fluorinated (-111) surface of monoclinic HfO2 with 18.3 F atoms per nm², C atom (bonded to O and 2 C) of intact adsorbed acetone, areal coverage of 0.76 per square nanometer by r²SCAN ΔSCF on r²SCAN+rVV10 geometries (remark: not checked against measurements; the surface is metastable, as it has a lower form; a bond of the surface opens) -> initial-state part of the C 1s shift (relative to C bonded to O and 2 C in gaseous acetone) 2.91 eV
(101) face of alpha-cristobalite SiO2 carrying 4.9 hydroxyls per square nanometre as single silanols, C atom (in C8H24GeO2SbSi2; bonded to 3 H and O; one of 2 alike) of the adsorbed product of the step O-Ge(OMe)3* + Sb(SiMe3)3 → O-Ge(OMe)2(Sb(SiMe3)2)* + SiMe3(OMe) (earlier: Ge(OMe)4 binds at O-H and loses OMe as MeOH), areal coverage of 0.61 per square nanometer by r²SCAN ΔSCF on r²SCAN+rVV10 geometries (remark: not checked against measurements; the product may have lower forms) -> initial-state part of the C 1s shift (relative to C bonded to 3 H and O in gaseous Ge(OMe)4) 0.73 eV